Computed values

1. NaAgP4Bi2Se12 [P1, No. 1]: PET-OMat-S (machine-learned potential) ΘD (elastic) 133.8 K
2. α-Ga2O3, (0001)-oriented surface, 6.8 Å slab: PBE+D3(BJ) surface energy σ 1.4 J/m²
3. MnBi2Te4 [R-3m, No. 166], freestanding sheet, 2 ML: PET-OMat-S+D3(BJ) (machine-learned potential) cleavage energy Ecl 0.4 J/m²
4. BeZnSe2 [I-42d, No. 122]: HSE06@PBE calculated bandgap energy 3.4 eV
5. YSc6AlN8 [C2/m, No. 12], V_N^{0} defect (next to 5 Sc and 1 Y), 32-atom cell, chemical potentials of the pure elements: GGA-PBEsol (remark: doubtful: it includes the strain energy of another functional's geometry) energy of formation 3.6 eV
6. Na2TaNbS6 [R3]: PET-OMat-S (machine-learned potential) ω_max(Γ) of the simulation cell 448.1 cm-1
7. ordered Cd0.2Zn0.8Te0.1S0.5Se0.4 [Pm, No. 6]: GGA-PBE (remark: doubtful: it includes the strain energy of another functional's geometry) enthalpy of mixing ΔH_mix from the Cm end members CdZn4S3Se2 and CdZn4Te3Se2 1.814 meV per atom
8. HfZrSi2S2 [Imma]: GGA-PBEsol density ρ 6.589 g/cm³, mean nearest-neighbor separation 2.576 angstrom, length of lattice vector a 4.949 angstrom, b lattice parameter 4.949 angstrom, unit-cell parameter c 16.05 angstrom, average distance between Zr and its 9 nearest neighbours 2.719 angstrom